Simulation summary

compound; symmetry; theory; mean distance d_avg of the 4 nearest atoms from the B site [Å]
B8P3As4Sb; Pm; r²SCAN; 2.060
monoclinic ordered AgBSe0.5Te1.5; C2; r²SCAN; 2.250